DFT results

clean (100)-oriented TiN surface, reaction MoCl5 → MoCl4* + Cl* at a full inhibitor layer of butanethiol (bound by BuSH → C4H9S* + ½ H2; 5.6 per nm²), less one molecule per cell,, 1.78 nm² supercell by r²SCAN+rVV10 (remark: other bonds change too; the inhibitors move aside, over an unknown barrier; the reference layer relaxed to a lower form) → Bader charge of the reacting Ti atom at the transition state 1.96 e, Bader charge of the reacting Mo atom at the transition state 1.24 e, Bader charge of the reacting Cl atom at the transition state -0.62 e